First-principles data

clean β-Ga₂O₃(010), ordered monolayer of C6H6O (R-OH → RO* + H*, R = phenyl, H* on a surface anion), 2.91 molecules per square nanometre, with 2 in the computational cell by rev-vdW-DF2 (remark: this kind of calculation missed its lab check) -> adlayer thickness from the outermost atom of the uncoated surface to that of the adsorbates, disregarding hydrogen 3.9 Å
OH-terminated 4H-SiC(0001), one OH per outermost Si atom, ordered monolayer of the aminosilane C15H33NSi (O-H* + R-SiMe2(NMe2) → O-SiMe2R* + HNMe2, R = undec-10-enyl), 2.44 molecules per square nanometre, with 1 in the computational cell by rev-vdW-DF2 (remark: this kind of calculation missed its lab check; on the hexagonally stacked one of this polytype's two terraces) -> adlayer thickness from the outermost atom of the uncoated surface to that of the adsorbates, disregarding hydrogen 8.7 Å